Simulation summary

With PBE0-D3(BJ)/SMD//B3LYP-D4, we obtain for the aqueous cleavage of the Al-P bond of Al(OH)2(H2O)-PH2 (a cluster model of AlP) by water (3 further explicit waters, in pure water, hydrolysis) (remark: this method missed its lab check; the metal has fewer neighbors than in many solids, so may react far more easily than its film; the metal may hold too few waters; ωB97M-V's barriers on metals are below measured ones) an overall free-energy barrier ΔG‡ (25 °C, largest climb from the reactants or any earlier minimum) of 53.1 kJ/mol and a log10(k_Eyring/s⁻¹) per bond at 25 °C in pure water of 3.5. Calculations on an O atom (bonded to 3 In and 1 Zn; 3.41 Å from the defect) at interstitial H (charge -1; as a hydroxyl; nearest metals In at 2.3 Å, In at 2.5 Å, Zn at 2.5 Å, Zn at 2.6 Å and Zn at 2.7 Å) in amorphous phase of In-Ga-Zn-O with 2:1:3 cation stoichiometry with r2SCAN (remark: not checked against measurements; a learned potential made the glass; metals trap two of the electrons, and in HSE06 such forms are almost never as stable as charge +1; without the cell's charged background, about 0.2 eV higher per unit of positive charge; with the core hole its sign may differ) yield an O 1s binding energy shift in the initial-state approximation, relative to the O mean in the pristine film of -0.26 eV and a defect-induced initial-state shift in the O 1s binding energy of the same atom of 0.07 eV. Calculations on an O atom (bonded to 1 In and 2 Zn; 2.66 Å from the defect) at interstitial H (charge -1; as H on metal; nearest metals Zn at 1.7 Å, In at 1.9 Å, Zn at 2.2 Å, Zn at 3.3 Å and In at 3.5 Å) in amorphous phase of In-Ga-Zn-O with 5:1:6 cation stoichiometry with LAK on r2SCAN geometries (remark: such values missed their lab check; a learned potential made the glass; usually not the lowest form at this charge) yield a ¹⁷O quadrupole coupling C_Q (eQV_zz/h) of 2.77 MHz. With r2SCAN, we obtain for a vacancy of O next to a vacancy of O in HfSiO4 [I41/amd] (charge +2, atom: O with 1 Si at 1.66 Å and 2 Hf at 2.09 to 2.27 Å, 2.4 Å from the defect) (remark: the vacancy's electrons may be shared out unevenly) a ground-state partial charge on oxygen from Bader analysis of -1.49 e and a Bader charge difference Δq of O (defective minus pristine crystal) of -0.01 e. With ωB97M-V//ωB97X-D3(BJ), we obtain for gaseous MnH (name: manganese monohydride) (remark: a ground state's spin is unsure) an adiabatic electron affinity (AEA) of 0.93 eV. With ωB97X-D3(BJ), we obtain for the reactant complex of the gas-phase insertion RuCl2(CO)3 + SiF2 → Ru(SiClF2)Cl(CO)3 (singlet) a d(Ru–Cl) for the bond broken by the reaction of 2.41 Å, a Ru-Cl Mayer bond order (bond broken by the reaction) of 0.62, a Ru–Si separation for the bond created by the reaction of 3.22 Å, a Mayer bond order of the Ru–Si bond formed in the reaction of 0.06, a Si–Cl separation for the bond created by the reaction of 2.42 Å and a Mayer bond order of the Si–Cl bond formed in the reaction of 0.57. Calculations on a Ga atom (bonded to 4 O at 1.80 to 1.89 Å) in amorphous gallium zinc oxide with an atomic Ga:Zn ratio of 1:1 (pristine structure from quench run 4) with r2SCAN (remark: such values missed their lab check; a learned potential made the glass) yield a ⁷¹Ga quadrupolar coupling constant C_Q of 18.8 MHz and a ηQ of 0.47. With HSE06 on r2SCAN geometries, we obtain for Be substituting for Al at a mixed (a+c) threading dislocation in hexagonal aluminum nitride [P63mc] (1/3⟨11-23⟩ dislocation on (1-100), line parallel to [0001], energetically preferred core among those found, defect–defect distance along the line 10.0 Å) (remark: the same calculation in r2SCAN missed its lab check in Si; may not be converged with the cell's size) a segregation energy to the dislocation with EF at VBM + 1.35 eV, sign chosen so that positive means attraction of 2.36 eV and a segregation energy to the dislocation with EF at VBM + 4.15 eV, sign chosen so that positive means attraction of 2.08 eV. Calculations on Al on Zn's site next to a vacancy of Zn in ZnTe [F-43m] (charge -1, Cs symmetry, local vibrational mode: the 2nd highest of 3) with RPBE at r2SCAN's lattice yield a harmonic vibrational frequency (64-site supercell, single k-point) of 293 1/cm. With HSE06 on r2SCAN geometries, we obtain for an In atom (bonded to 6 O; 3.63 Å from the defect) at an O vacancy with one H 2.4 Å away (charge -1; as H on metal; the missing O was bonded to 3 Ga; the metals nearest to the vacant site are Ga at 1.4 Å, Zn at 2.0 Å, Ga at 2.3 Å, Zn at 3.0 Å and Ga at 3.2 Å) in amorphous phase of In-Ga-Zn-O with 1:2:1 cation stoichiometry (remark: such values missed their lab check, which had only other elements; a learned potential made the glass; metals trap two of the electrons, and in HSE06 such forms are almost never as stable as charge +1; the sign means little, as η is near 1) a ¹¹⁵In nuclear quadrupole coupling constant (C_Q) of 205 MHz. With LDA on r2SCAN+rVV10 geometries, we obtain for a freestanding rutile-type GeO2 (P42/mnm) nanosheet with (001) faces and a thickness of 10 cation layers (2×2 supercell, 4 H2O adsorbed on each surface per 78 Å² cell) (remark: not checked against measurements; sensitive to the arrangement of H) an abs. face-to-face vacuum-level offset of 0.00 eV. Calculations on Co on Zr's site in free-standing monolayer 1T-ZrSe2 with r2SCAN+rVV10 with spin–orbit coupling (remark: depends on the cell's size; a carrier spreads over the cell; such values missed their lab check) yield a (1-/0) charge transition level above the VBM of 0.16 eV, a (1-/0) charge transition level below the CBM of 0.53 eV and an ε(0/-1) − E_vac of -5.67 eV.